Calculated properties

| compound | symmetry | case | method | remark | result | experimental value |
|---|---|---|---|---|---|---|
| CaZnPH | P6$_3$mc, #186 | - | r2SCAN | - | m$_e$* 0.40 m_0 | - |
| NaLi3PtO4 | P1 | Cm order with 54% unlike pairs | WC | - | calculated VBM–CBM gap 0.0 eV | - |
| Ti$_7$Ga$_2$O$_6$ | C2/m, #12 | - | PET-OMat-S (machine-learned potential) | - | modulus of rigidity (Hill average) 84.09 GPa; polycrystalline Young's modulus (Hill) 214.6 GPa; Poisson's ratio (Voigt–Reuss–Hill average) 0.276; speed of sound (longitudinal, polycrystalline) 7.212 km s⁻¹; polycrystalline transverse sound velocity 4.010 km s⁻¹; θ$_D$ from the mean sound velocity 579.5 K | - |
| Mg$_4$HgPbSe$_4$Te$_2$ | Cm, #8 | (010) in-plane biaxial strain of +3%, no out-of-plane cell relaxation | PBEsol | - | m$_e$* 0.22 m_0 | - |
| CsVCl$_3$ | P6$_3$/mmc, #194 | biaxially strained by +1% in the (0001) plane | vdW-DF2 | doubtful: the run may have ended in a false, metastable or unconverged electronic or spin state | highest spin moment of any atom 2.109 Bohr magnetons | unstrained CsVCl3 (CsNiCl3 type, P63/mmc): ordered moment = 1.97 μB (for V) |
| MoV$_3$S$_6$Se$_2$ | C2/m, #12 | - | PET-MAD-S 1.6 (machine-learned potential) | - | bulk modulus B$_0$ 71 GPa | - |
| SrRhIrGe$_2$ | I$\bar{4}$m2, #119 | - | r2SCAN | - | formation energy -0.8 eV/atom | - |
| NbCr3CN3 | P3m1 | - | WC | - | mean density of states in a window of roughly ±0.2 eV centred on E$_F$ 0.448 states/eV per atom | - |
| LaY$_3$Ag$_2$ | P4/mmm, #123 | - | r2SCAN | - | V/N 28 Å3/atom | - |
| Pt$_3$Cu$_2$Al | Cmmm, #65 | - | PBEsol | without LO-TO splitting | maximum zone-center phonon frequency (no LO-TO splitting) 332 cm⁻¹ | - |
| ZrS | P6$_3$/mmc, #194 | - | MS0 | - | mean density of states in a window of roughly ±0.2 eV centred on E$_F$ 0.354 states/eV per atom; average Fermi velocity 4.162 10⁵ m/s; energy difference ΔE with respect to the P4/nmm phase -96.13 meV atom⁻¹ | - |
| LiAg$_2$TaSe$_4$ | I$\bar{4}$, #82 | - | PET-MAD-S 1.6 (machine-learned potential) | without LO-TO splitting | maximum zone-center phonon frequency (no LO-TO splitting) 299 cm⁻¹ | - |
| MnPdP | Pmmn | spins 90° spiral | PBEsol | - | highest spin moment of any atom 1.523 Bohr magnetons; energy relative to the ferromagnetically initialized state 140.4 meV per Mn atom; mean density of states in a window of roughly ±0.4 eV centred on E$_F$ 0.866 states/eV per atom | - |
| Mg$_3$BeZn$_2$S$_6$ | Cm, #8 | - | PBEsol | - | mean distance between the beryllium site and the 4 closest atoms 2.178 angstrom | - |
| CaNi$_3$Sn$_4$O$_{12}$ | Im$\bar{3}$, #204 | - | PBE+U | - | highest spin moment of any atom 1.790 Bohr magnetons | - |
| Zr$_2$Sn | P6$_3$/mmc, #194 | - | SevenNet-0 (machine-learned potential) | - | C$_{44}$ 15.31 GPa; Poisson's ratio (Voigt–Reuss–Hill average) 0.415; speed of sound (longitudinal, polycrystalline) 4.207 km s⁻¹; polycrystalline transverse sound velocity 1.600 km s⁻¹; θ$_D$ from the mean sound velocity 191.4 K | - |
| Mg$_2$Al$_2$ZnS$_6$ | C2/m, #12 | - | BEEF-vdW | - | hole effective mass m$_h$* harmonically averaged over directions 0.792 m_0 | - |
| Sc$_2$BiSbSe$_6$ | Cm, #8 | - | HSE06+D3(BJ) | - | calculated minimum direct band gap 1.344 eV; hole effective mass m$_h$* harmonically averaged over directions 0.691 m_0 | - |
| Ga$_2$Te$_5$ | I4/m, #87 | +1% uniaxial strain parallel to [100] | PET-OMat-S+D3(BJ) (machine-learned potential) | - | strain energy 0.429 meV atom⁻¹; applied uniaxial stress (σ > 0 for tension) 0.449 GPa | - |
| Y$_2$Zr$_6$SO | Fm$\bar{3}$m, #225 | - | r2SCAN | - | mean density of states in a window of roughly ±0.2 eV centred on E$_F$ 0.595 states/eV per atom | - |
| kesterite copper zinc germanium sulfide | I-4 | [110] axis strained uniaxially by -3% | LDA | - | V/N 18 Å3/atom | - |
| corundum-type V2O3 | R-3c | -1% biaxial strain in the (11-20) plane | r2SCAN | - | (11$\bar{2}$0) out-of-plane strain 1.490 % | - |
| Th$_2$NAsO | P3m1, #156 | - | HSE06 | - | V/N 20 Å3/atom | - |
| Ag$_3$InGa$_2$Se$_6$ | C2/m, #12 | +1.5% uniaxial strain parallel to [100] | PBEsol | - | calculated VBM–CBM gap 0.0 eV | - |
| SrCl$_2$ | Pnnm, #58 | - | PBEsol | without LO-TO splitting | maximum zone-center phonon frequency (no LO-TO splitting) 230 cm⁻¹ | - |
| Ir2SbAsS2 | P21 | +6.75% shear strain between [100] and [010] | PET-OMAD-S (machine-learned potential) | - | strain energy 19.66 meV atom⁻¹; shear component of the stress tensor 5.486 GPa | - |
| MnRh$_2$In | P4/mmm, #123 | biaxially strained by +2% in the (001) plane | PBEsol | - | mean density of states in a window of roughly ±0.2 eV centred on E$_F$ 0.726 states/eV per atom; average Fermi velocity 2.261 10⁵ m/s; spin polarization P close to the Fermi level 70.08 %; highest spin moment of any atom 3.611 Bohr magnetons; strain energy 8.579 meV atom⁻¹; mean biaxial stress (tension positive) 4.338 GPa | - |
| Nb$_4$Ga$_3$ | P6/mmm, #191 | - | PBEsol | - | V/N 16 Å3/atom | - |
| BaB2PbO6 | R-3 | - | r2SCAN | - | hole effective mass m$_h$* harmonically averaged over directions 2.789 m_0 | - |
| LiLa$_2$AuO$_2$S$_2$ | P$\bar{4}$m2, #115 | - | PBEsol | - | formation energy -2.3 eV/atom | - |
| Cd$_2$SiGeO$_6$ | R$\bar{3}$, #148 | R$\bar{3}$ configuration, 0% heteroatomic pairs | HSE06 | - | formation energy -1.8 eV/atom | - |
| InB$_2$N$_3$ | P6$_3$/m, #176 | - | HSE06 | - | calculated minimum direct band gap 3.156 eV; hole effective mass m$_h$* harmonically averaged over directions 1.554 m_0 | - |